Simulation summary

Compound, Symmetry, Theory, States at Fermi level with spin-orbit coupling [per eV per atom]
HfNa₂SnTe₄, P2/m, r2SCAN+rVV10, 0.05